r2SCAN run on Ti3FeIr2 (#123), Mg_{Ti} defect (13-fold site), 16.7% Mg-doped finished: cell parameter a = 2.978 Å, c = 9.556 Å, average distance from the dopant site to its 13 nearest neighbors = 2.769 Å, volume change per atom = -0.341 %
r2SCAN run on Ga2SnTe (#122) finished: cell parameter a = 6.194 Å, c = 12.49 Å
r2SCAN run on BaGaSbF (P4/nmm) finished: cell parameter a = 4.861 Å, c = 8.426 Å, ρ = 5.803 g/cc, average nearest-neighbor distance = 2.748 Å, minimum nearest-neighbour distance = 2.712 Å
r2SCAN run on AuAgF6 (#149), Pd_{Ag} defect, 1 out of 6 finished: cell parameter a = 5.107 Å, c = 5.166 Å, average distance from the dopant site to its 6 nearest neighbors = 1.940 Å, volume change per atom = -1.568 %
r2SCAN run on CsLiHgSe2 (#67), Cu_{Hg} defect, 1 out of 6 finished: cell parameter a = 6.390 Å, lattice parameter b = 14.79 Å, c = 6.397 Å, average distance from the dopant site to its 2 nearest neighbors = 2.226 Å, volume change per atom = -1.943 %
r2SCAN run on trirutile-type nickel tantalate finished: cell parameter a = 4.728 Å, c = 9.084 Å; vs experiment: a = 4.7, c = 9.1 Å (trirutile)
r2SCAN run on sodium diselenide (#194), Sb_{Se} defect, 1 out of 16 finished: cell parameter a = 4.678 Å, c = 10.85 Å, average distance from the dopant site to its nearest neighbor = 2.619 Å, volume change per atom = 1.669 %
PBEsol run on TiVZn4 (#123) finished: cell parameter a = 2.717 Å, c = 11.21 Å, ρ = 7.229 g/cc, average nearest-neighbor distance = 2.656 Å, minimum nearest-neighbour distance = 2.641 Å
r2SCAN run on fcc cobalt finished: cell parameter a = 3.512 Å; vs experiment: a = 3.545 Å (fcc, bulk)
PBEsol run on WTi2S6 (#162) finished: cell parameter a = 5.946 Å, c = 5.295 Å, ρ = 4.833 g/cc, average nearest-neighbor distance = 2.373 Å, mean nearest-neighbour (NN) distance of titanium for a coordination number of 6 = 2.401 Å
r2SCAN run on CuAuSn (I4/mmm), Li substituting for Au, 1 in 10 finished: cell parameter a = 4.121 Å, c = 12.71 Å, average distance from the dopant site to its 9 nearest neighbors = 2.754 Å, volume change per atom = -0.507 %
r2SCAN run on BaMgGa4 (P6/mmm) finished: cell parameter a = 4.553 Å, c = 7.635 Å, ρ = 5.336 g/cc, average nearest-neighbor distance = 2.844 Å, mean nearest-neighbour (NN) distance of gallium for a coordination number of 7 = 2.811 Å
PBEsol run on CrMnFeGa (#216), W_{Mn} defect, 1 out of 8 finished: cell parameter a = 5.655 Å, average distance from the dopant site to its 8 nearest neighbors = 2.524 Å, volume change per atom = 1.977 %
r2SCAN run on MgMoFe4 (#216), Ti_{Mo} defect, 1 out of 4 (remark: doubtful) finished: cell parameter a = 6.825 Å, average distance from the dopant site to its 16 nearest neighbors = 2.869 Å, volume change per atom = -0.006 %
r2SCAN run on Y3AgGa12 (#123) finished: cell parameter a = 4.194 Å, c = 17.11 Å
r2SCAN run on Ag3Te2 (#113) finished: cell parameter a = 7.126 Å, c = 5.171 Å, ρ = 7.320 g/cc, average nearest-neighbor distance = 2.836 Å, minimum nearest-neighbour distance = 2.820 Å
r2SCAN run on Mo2VO6 (P42/mnm) finished: cell parameter a = 4.740 Å, c = 8.495 Å
r2SCAN run on Ag6SiSO8 (#141), Na_{Ag} defect (5-fold site), 1 out of 12 finished: cell parameter a = 6.968 Å, c = 17.95 Å, average distance from the dopant site to its 2 nearest neighbors = 2.236 Å, volume change per atom = 0.372 %
r2SCAN run on tungsten (#223), Li_{W} defect (12-fold site), 1 out of 32 finished: cell parameter a = 5.039 Å, average distance from the dopant site to its 12 nearest neighbors = 2.793 Å, volume change per atom = -0.796 %
r2SCAN run on Ta2Nb2As5P3 (Cm) finished: cell parameter a = 9.198 Å, lattice parameter b = 3.375 Å, c = 13.48 Å
PBEsol run on alpha-nickel(II) sulfide (#194), P_{S} defect, 5.56% P-doped, under -1.5% (0001) epitaxial strain finished: cell parameter a = 3.355 Å, c = 5.146 Å, average distance from the dopant site to its 6 nearest neighbors = 2.255 Å, volume change per atom = -0.157 %
r2SCAN run on RaSrHfSnO6 (F-43m), Y substituting for Ra, 1 in 4 finished: cell parameter a = 8.271 Å, average distance from the dopant site to its 12 nearest neighbors = 2.792 Å, volume change per atom = -0.416 %
r2SCAN run on B2 MnPd, Nb_{Pd} defect, 1 out of 16 finished: cell parameter a = 3.115 Å, average distance from the dopant site to its 8 nearest neighbors = 2.753 Å, volume change per atom = 0.619 %
HSE06 run on ordered Mg0.25Cd0.75Te (#8) finished: cell parameter a = 17.11 Å, lattice parameter b = 4.628 Å, c = 7.995 Å, ρ = 5.175 g/cc, average nearest-neighbor distance = 2.822 Å, conventional unit-cell parameter β = 117.9 degrees